Calculated properties

## the reaction cyclo[CH(SiH2)CHCHCHCH]* → cyclo[CH(SiH)CHCHCHCH]* + H* on Si-terminated NiSi2(111)
optB88-vdW//rev-vdW-DF2 results
remark: the same calculation in rev-vdW-DF2 missed its lab check; the saddle has no imaginary mode on a rigid slab; the barrier may be too low, as DFT didn't follow the whole path
reaction barrier measured from the adsorbed reactant: 1.02 eV

## C4* (star) → CCC* + C* on Al3Ta(110) (Al-terminated), star-C4: three bare carbon atoms around a fourth
harmonic transition-state theory on RPBE//rev-vdW-DF2 results
log10 kf(200 °C) in s⁻¹: 1.6
log10 kf(300 °C) in s⁻¹: 3.7
log10 kf(400 °C) in s⁻¹: 5.1
log10(k_rev/s⁻¹) at 300 °C, per site at unit coverages: -0.7

## p-OSG (SiCOH) with 2 CH3 per 3 Si (cell composition Si27C18O45H54), one Ne atom, at one cell's bottleneck, centred 2.72 Å from the nearest atom of the undisturbed glass, closest contact Ne to H 2.74 Å
PBE0-D3(BJ) on r2SCAN+rVV10 geometries results
remark: not checked against measurements; the glass is a bond-switching model; the top is approximate, as no saddle converged
energy barrier for permeation from the gas phase to the highest saddle point on the most favourable path through the glass: -0.03 eV
overall diffusion barrier along the optimal minimum-energy path (MEP) through the glass, referenced to the lowest-energy site: 0.02 eV

## CaF2 (space group Fm-3m), interstitial O
HSE06 results
remark: the guest may have taken a host atom's site
minimum O–F interatomic distance in charge state -1: 2.15 Å
minimum O–Ca interatomic distance in charge state -2: 2.15 Å

## Si3Ge (P-4m2) with Al on 6.25% of the Ge sites (7.5×10²⁰ cm⁻³), ordered alloy, periodic array of neutral dopants, at the undoped r2SCAN lattice, no spin-orbit coupling
HSE06 on r2SCAN geometries results
remark: not checked against measurements
carrier group velocity at the Fermi surface divided by that of the pristine host band, corrected for the array's zone folding: 1
spectral weight retained by the unfolded band at EF: 92 %
aluminum admixture in the band at the Fermi energy: 3.0 %
wavefunction weight of the undoped band on the replaced atom at kF: 2.1 %

## reaction Ru(cymene)(chd)(g) + 8 N2H4(g) → Ru(s) + 16 HCN(g) + 19 H2(g), chd: 1,3-cyclohexadiene, cymene: p-cymene
CCSD(T) with measured sublimation enthalpies results
ΔrH(298 K): 12.42 eV

## gas-phase reaction SbEt3 + H2O → SbEt2(OH) + C2H6
CCSD(T)//PBE0-D3(BJ) results
remark: not checked against measurements
reaction enthalpy at 298 K: -36.5 kJ/mol

## fluorinated anatase TiO2(101), with 5.2 terminal F and 5.2 bridging F per nm², etch step *TiF2 + HF(g) → *TiF2-F + H (on 1 F) (HF splitting its H-F bond), 1.16 nm² cell
RPBE//r2SCAN+rVV10 results
remark: not checked against measurements
E(TS) − E(adsorbed reactants): 1.02 eV
relative TS energy (separated reactants = 0): 1.02 eV

## corundum (Al2O3), O vacancy paired with Cl on the O site (V_O–Cl_O), charge 0, spin 1/2, about C1 symmetry, nucleus: Al with 5 O at 1.82 to 2.06 Å, 2.56 Å from the atom with the most spin
HSE06 results
²⁷Al quadrupolar coupling constant: -9.70 MHz
η_EFG: 0.61
Voronoi spin population of the atom: 0.210 electrons
s-projected spin magnetization within the atom's PAW sphere: 0.048 electrons
p-projected spin magnetization within the atom's PAW sphere: 0.051 electrons
d contribution to the site's PAW-sphere spin magnetisation: 0.016 electrons

## wurtzite GaN doped with 50% Lu on the cation sites, stress-free, one quasi-random Ga24Lu24N48 cell
PBEsol results
remark: the same calculation in r2SCAN+rVV10 missed its lab check
electronic dielectric constant in the basal plane: 6.42
out-of-plane optical dielectric constant (parallel to c): 6.72

## atomic F adsorbate on the Si-terminated IrSi(011) slab (axis setting b < a < c)
rev-vdW-DF2 results
remark: this method missed its lab check on binding energies
Gibbs adsorption energy within the harmonic approximation at 200 °C and 10 Pa: -4.49 eV
Gibbs adsorption energy within the harmonic approximation at 300 °C and 10 Pa: -4.28 eV
Gibbs adsorption energy within the harmonic approximation at 400 °C and 10 Pa: -4.07 eV

## amorphous InGaZnO4 (a-InGaZnO4), In atom (bonded to 5 O at 2.05 to 2.21 Å), defect-free, quenched sample 4
r2SCAN results
remark: such values missed their lab check, which had only other elements; a learned potential made the glass
¹¹⁵In nuclear quadrupole coupling constant (C_Q): 228 MHz
quadrupolar asymmetry: 0.45